Simulation summary

| formula | system | method | remark | CTL (+2/+1) relative to the m-HfO2 VBM [eV] | CTL (+1/0) relative to the m-HfO2 VBM [eV] |
|---|---|---|---|---|---|
| oxygen vacancy with 2 incorporated hydrogen atoms near the interface of monoclinic HfO2(001) on amorphous SiO2 | a-SiO2 side of interface 1, d = 6.2 Å | HISS | one site in one model; a metastable level in HSE06; its depth differs with its charge; the same calculation in HSE06 missed its lab check | 4.59 | 0.99 |